DFT results

| formula | space group | case | theory | remark | result |
|---|---|---|---|---|---|
| gas-phase dissociative electron attachment e⁻ + Rh(OMe) → Rh + OCH3⁻ | - | - | r²SCAN-D4//ωB97X-D3(BJ) | not checked against measurements; a ground state's spin is unsure; an atom's spin-orbit lowering may be too small | thermodynamic threshold energy at 0 K 1.13 eV |
| alpha-quartz SiO₂ | - | Li interstitial (Liᵢ), in the lowest form on its migration path | DFT-PBEsol | not checked against measurements | relaxation volume in charge state +1 with the Fermi level at the valence band maximum 4.9 Å^3; relaxation volume ΔV_rel of the +1 charge state, Fermi energy at the conduction band edge 17.4 Å^3 |
| θ-CuAl₂ | I4/mcm, #140 | Pd substituting for Cu (PdCu) | DFT-PBEsol | not checked against measurements | ΔEf at a hydrostatic volume change ΔV/V0 = -1.5% 49 meV; ΔEf at a hydrostatic volume change ΔV/V0 = +1.5% -45 meV; change in defect formation energy at -2% biaxial strain in the (001) plane 59 meV; change in defect formation energy at +2% biaxial strain in the (001) plane -47 meV; formation energy change ΔE_form (uniaxial stress ∥ [100], -1% strain) 9 meV; formation energy change ΔE_form (uniaxial stress ∥ [100], +1% strain) -9 meV |
| the gas-phase ion-pair formation e⁻ + InFCl → InF⁺ + Cl⁻ + e⁻ | - | - | CCSD(T)//ωB97X-D3(BJ) | not checked against measurements | thermodynamic threshold energy at 0 K 8.18 eV |
| AlCl₃(ads) → AlCl₂(ads) + Cl(ads) on CoAl(110) with mixed Al/Co termination | - | - | harmonic transition-state theory on optB88-vdW//rev-vdW-DF2 | the same calculation in rev-vdW-DF2 missed its lab check on barriers; it probably has a faster way to split; DFT didn't follow the whole path | log10 kf(200 °C) in s⁻¹ 7.8; log10 kf(300 °C) in s⁻¹ 8.6; log10 kf(400 °C) in s⁻¹ 9.1; log10 of the site-normalized backward rate constant in s⁻¹ at unit coverages, 300 °C 6.2; log₁₀ of the surface reaction probability per collision from the gas phase at 300 °C 0.0 |
| otherwise H-covered Si(001)-2×1 with rebonded SB steps | - | reaction C2H2(g) → C2H2* (addition to dangling bonds; one C atom bonds to each site) at the two atoms of the upper terrace's last dimer (bare Si and bare Si), 4.73 nm² cell | RPBE//r²SCAN+rVV10 | not checked against measurements | reaction energy ΔE, separated reactants → product -2.55 eV |
| amorphous InGaZnO4 of low density (5.53 g/cm³) | - | O atom (neighbours Ga at 1.82 Å (which has 4 O), Zn at 1.96 Å (4 O), In at 2.05 Å (5 O)), defect-free, quenched sample 2, 1 eV broadening, energy scale calibrated to ZnO's measured peak | LAK with a full core hole on r²SCAN geometries | such values missed their lab check; a learned potential made the glass | oxygen K-edge XAS onset (0.25 Mb cross-section threshold) 532.24 eV; absorption-weighted mean photon energy ⟨E⟩ at the O K edge from 528 to 548 eV 538.52 eV; energy of the 1st of 3 peaks in the oxygen K-edge X-ray absorption spectrum 535.1 eV; energy of the 2nd of 3 maxima in the oxygen K-edge X-ray absorption spectrum 538.2 eV; O K-edge XAS peak energy E_peak (3rd of 3) 545.3 eV |
| reaction GeF₃(OH)⁺(g) → GeF₂(OH)(g) + F⁺(g) | - | - | ωB97M-V//ωB97X-D3(BJ) | not checked against measurements | dissociation energy D_0 10.15 eV |
| otherwise H-passivated 4H-SiC (0001̄) surface | - | reaction H(g) + F* → HF(g) (abstraction by a radical) at a surface C atom, a neighbouring C bears H, 0.98 nm² cell | transition-state theory on r²SCAN+rVV10 | this method missed its lab check on barriers | log10 of the barrier-crossing rate in s⁻¹ per vacant site from the gas phase at 1100 °C and 1 Torr 4.7; log10 of the barrier-crossing rate in s⁻¹ per vacant site from the gas phase at 1350 °C and 1 Torr 5.0; log10 of the barrier-crossing rate in s⁻¹ per vacant site from the gas phase at 1600 °C and 1 Torr 5.2 |
| reaction CH₂C(O)CHC(CH₂)O* + O* → CH₂C(O)CHC(CH)O* + OH* on the Ru(101̄1) surface | - | - | RPBE//rev-vdW-DF2 | not checked against measurements | energy of reaction with all species adsorbed separately 0.94 eV |
| the reaction CH3CH* → CH3C* + H* on Mo(111) | - | - | RPBE//rev-vdW-DF2 | not checked against measurements | energy of reaction with all species adsorbed separately -0.39 eV |
| gas-phase reaction P(iBu)3 → PH(iBu)2 + Me2C=CH2 | - | - | r²SCAN-D4//PBE0-D3(BJ) | not checked against measurements | heat of reaction at 298 K (ΔH, negative if exothermic) 95.2 kJ/mol |